Computed values

[HSE06] monoclinic HfO2 (P21/c), S on O's site, on the O site with 3 Hf neighbours at a mean 2.08 Å, net spin 0 μB at charge +2 and 1 μB at charge +1 (remark: it has rearranged away from the named sites; one charge is never the lowest (negative U); the host also self-traps holes; such energies were too low in their lab check): vertical emission energy for recombination of a valence band hole with the defect in charge state +1 = 0.16 eV, E_abs for hole photoemission to the valence band from q = +2 (vertical) = 4.79 eV